Within DFT-r2SCAN, intermetallic PtCuAl₃ (#11) is found to have a plasma frequency of 5.81 eV, a rms Fermi velocity of 8.39 ×10⁵ m/s, a resistivity times mean free path of 12.9 ×10⁻¹⁶ Ω m², a lowest plasma frequency of 5.05 eV, a highest plasma frequency of 6.64 eV and a resistivity times mean free path along best axis of 10.1 ×10⁻¹⁶ Ω m². the titanium tantalum fluoride TiTaF (#8) was studied in r2SCAN+rVV10, where its plasma frequency equals 3.61 eV, its rms Fermi velocity equals 3.08 ×10⁵ m/s, its resistivity times mean free path equals 12.6 ×10⁻¹⁶ Ω m², its lowest plasma frequency equals 0.15 eV, its highest plasma frequency equals 5.41 eV and its resistivity times mean free path along best axis equals 5.62 ×10⁻¹⁶ Ω m². Within DFT-r2SCAN, the zirconium silicide Zr₂Si (#140) is found to have a plasma frequency of 3.46 eV, a rms Fermi velocity of 4.52 ×10⁵ m/s, a resistivity times mean free path of 19.9 ×10⁻¹⁶ Ω m², a lowest plasma frequency of 2.77 eV, a highest plasma frequency of 4.53 eV and a resistivity times mean free path along best axis of 12.3 ×10⁻¹⁶ Ω m². Within DFT-r2SCAN, the strontium silver arsenide SrAg₄As₂ (#136) is found to have a plasma frequency of 2.64 eV, a rms Fermi velocity of 6.02 ×10⁵ m/s, a resistivity times mean free path of 44.3 ×10⁻¹⁶ Ω m², a lowest plasma frequency of 2.13 eV, a highest plasma frequency of 3.44 eV and a resistivity times mean free path along best axis of 26.7 ×10⁻¹⁶ Ω m². Within DFT-r2SCAN, the barium gold indium germanide Ba₂Au₆InGe (#12) is found to have a plasma frequency of 3.72 eV, a rms Fermi velocity of 6.31 ×10⁵ m/s, a resistivity times mean free path of 23.6 ×10⁻¹⁶ Ω m², a lowest plasma frequency of 2.77 eV, a highest plasma frequency of 4.64 eV and a resistivity times mean free path along best axis of 16.1 ×10⁻¹⁶ Ω m². Y3Au2Cd3 (P-62m) was studied in DFT-r2SCAN, where its plasma frequency equals 4.62 eV, its rms Fermi velocity equals 5.29 ×10⁵ m/s, its resistivity times mean free path equals 13.1 ×10⁻¹⁶ Ω m², its lowest plasma frequency equals 4.17 eV, its highest plasma frequency equals 5.39 eV and its resistivity times mean free path along best axis equals 8.30 ×10⁻¹⁶ Ω m². Within DFT-r2SCAN, intermetallic Mg₂Pd₂Zn₁₅ (#166) is found to have a plasma frequency of 4.63 eV, a rms Fermi velocity of 7.58 ×10⁵ m/s, a resistivity times mean free path of 18.7 ×10⁻¹⁶ Ω m², a lowest plasma frequency of 4.58 eV, a highest plasma frequency of 4.72 eV and a resistivity times mean free path along best axis of 18.6 ×10⁻¹⁶ Ω m². Within DFT-r2SCAN, CaAu6In (Amm2) is found to have a plasma frequency of 6.23 eV, a rms Fermi velocity of 9.39 ×10⁵ m/s, a resistivity times mean free path of 12.5 ×10⁻¹⁶ Ω m², a lowest plasma frequency of 5.43 eV, a highest plasma frequency of 6.85 eV and a resistivity times mean free path along best axis of 10.9 ×10⁻¹⁶ Ω m². Within DFT-r2SCAN, the rhodium ruthenium oxide Rh₂RuO₆ (#136) is found to have a plasma frequency of 2.04 eV, a rms Fermi velocity of 2.11 ×10⁵ m/s, a resistivity times mean free path of 27.5 ×10⁻¹⁶ Ω m², a lowest plasma frequency of 1.79 eV, a highest plasma frequency of 2.15 eV and a resistivity times mean free path along best axis of 25.7 ×10⁻¹⁶ Ω m². Within DFT-r2SCAN, hexagonal FeNiGe is found to have a plasma frequency of 2.48 eV, a rms Fermi velocity of 2.49 ×10⁵ m/s, a resistivity times mean free path of 21.6 ×10⁻¹⁶ Ω m², a lowest plasma frequency of 2.15 eV, a highest plasma frequency of 3.04 eV and a resistivity times mean free path along best axis of 15.6 ×10⁻¹⁶ Ω m². Within DFT-r2SCAN, intermetallic BaPt₃Ag₂ (#191) is found to have a plasma frequency of 3.93 eV, a rms Fermi velocity of 6.35 ×10⁵ m/s, a resistivity times mean free path of 21.4 ×10⁻¹⁶ Ω m², a lowest plasma frequency of 3.52 eV, a highest plasma frequency of 4.12 eV and a resistivity times mean free path along best axis of 19.0 ×10⁻¹⁶ Ω m². Within DFT-r2SCAN, intermetallic Ba₃Cu₂Ga₃ (#12) is found to have a plasma frequency of 3.00 eV, a rms Fermi velocity of 3.87 ×10⁵ m/s, a resistivity times mean free path of 22.8 ×10⁻¹⁶ Ω m², a lowest plasma frequency of 2.23 eV, a highest plasma frequency of 3.71 eV and a resistivity times mean free path along best axis of 15.8 ×10⁻¹⁶ Ω m². Within DFT-r2SCAN, intermetallic La₂RhSn₈ (#123) is found to have a plasma frequency of 3.63 eV, a rms Fermi velocity of 5.86 ×10⁵ m/s, a resistivity times mean free path of 23.9 ×10⁻¹⁶ Ω m², a lowest plasma frequency of 2.88 eV, a highest plasma frequency of 3.96 eV and a resistivity times mean free path along best axis of 20.9 ×10⁻¹⁶ Ω m². Within DFT-r2SCAN, the yttrium actinium copper germanide YAcCu₂Ge₂ (#164) is found to have a plasma frequency of 2.46 eV, a rms Fermi velocity of 4.38 ×10⁵ m/s, a resistivity times mean free path of 39.7 ×10⁻¹⁶ Ω m², a lowest plasma frequency of 1.68 eV, a highest plasma frequency of 2.77 eV and a resistivity times mean free path along best axis of 33.6 ×10⁻¹⁶ Ω m². Within DFT-r2SCAN, the yttrium tantalum chromium carbide YTa₂CrC₄ (#63) is found to have a plasma frequency of 3.13 eV, a rms Fermi velocity of 4.29 ×10⁵ m/s, a resistivity times mean free path of 23.6 ×10⁻¹⁶ Ω m², a lowest plasma frequency of 1.95 eV, a highest plasma frequency of 3.95 eV and a resistivity times mean free path along best axis of 14.8 ×10⁻¹⁶ Ω m². Within DFT-r2SCAN, the barium platinum selenide Ba₆Pt₂Se (#146) is found to have a plasma frequency of 1.37 eV, a rms Fermi velocity of 2.19 ×10⁵ m/s, a resistivity times mean free path of 62.6 ×10⁻¹⁶ Ω m², a lowest plasma frequency of 1.37 eV, a highest plasma frequency of 1.39 eV and a resistivity times mean free path along best axis of 60.6 ×10⁻¹⁶ Ω m². Within r2SCAN+rVV10, Ba2IrInN (P4/mmm) is found to have a plasma frequency of 3.58 eV, a rms Fermi velocity of 5.28 ×10⁵ m/s, a resistivity times mean free path of 22.1 ×10⁻¹⁶ Ω m², a lowest plasma frequency of 3.29 eV, a highest plasma frequency of 4.09 eV and a resistivity times mean free path along best axis of 17.0 ×10⁻¹⁶ Ω m². AgCd2CoF8 (Cmmm) was studied in r2SCAN+U, where its plasma frequency equals 0.42 eV, its rms Fermi velocity equals 1.19 ×10⁵ m/s, its resistivity times mean free path equals 374 ×10⁻¹⁶ Ω m², its lowest plasma frequency equals 0.07 eV, its highest plasma frequency equals 0.71 eV and its resistivity times mean free path along best axis equals 131 ×10⁻¹⁶ Ω m². Within DFT-r2SCAN, intermetallic Zr₃Rh (#123) is found to have a plasma frequency of 4.19 eV, a rms Fermi velocity of 3.73 ×10⁵ m/s, a resistivity times mean free path of 11.3 ×10⁻¹⁶ Ω m², a lowest plasma frequency of 3.99 eV, a highest plasma frequency of 4.29 eV and a resistivity times mean free path along best axis of 10.9 ×10⁻¹⁶ Ω m². Within DFT-r2SCAN, intermetallic La₃NiPd₃ (#44) is found to have a plasma frequency of 2.97 eV, a rms Fermi velocity of 3.44 ×10⁵ m/s, a resistivity times mean free path of 20.9 ×10⁻¹⁶ Ω m², a lowest plasma frequency of 2.33 eV, a highest plasma frequency of 3.28 eV and a resistivity times mean free path along best axis of 17.9 ×10⁻¹⁶ Ω m². Mg2PtGa3 (P63/mmc) was studied in DFT-r2SCAN, where its plasma frequency equals 5.31 eV, its rms Fermi velocity equals 9.47 ×10⁵ m/s, its resistivity times mean free path equals 17.5 ×10⁻¹⁶ Ω m², its lowest plasma frequency equals 5.25 eV, its highest plasma frequency equals 5.34 eV and its resistivity times mean free path along best axis equals 16.5 ×10⁻¹⁶ Ω m². Ag5Au6Sb (Immm) was studied in DFT-r2SCAN, where its plasma frequency equals 5.47 eV, its rms Fermi velocity equals 8.55 ×10⁵ m/s, its resistivity times mean free path equals 14.9 ×10⁻¹⁶ Ω m², its lowest plasma frequency equals 5.04 eV, its highest plasma frequency equals 5.91 eV and its resistivity times mean free path along best axis equals 13.0 ×10⁻¹⁶ Ω m². Within DFT-r2SCAN, filled skutterudite NdOs₄Sb₁₂ is found to have a plasma frequency of 1.96 eV, a rms Fermi velocity of 2.41 ×10⁵ m/s and a resistivity times mean free path of 35.9 ×10⁻¹⁶ Ω m². intermetallic Nb₅MoMn₄ (#123) was studied in DFT-r2SCAN, where its plasma frequency equals 4.91 eV, its rms Fermi velocity equals 5.76 ×10⁵ m/s, its resistivity times mean free path equals 12.8 ×10⁻¹⁶ Ω m², its lowest plasma frequency equals 4.18 eV, its highest plasma frequency equals 5.24 eV and its resistivity times mean free path along best axis equals 11.3 ×10⁻¹⁶ Ω m².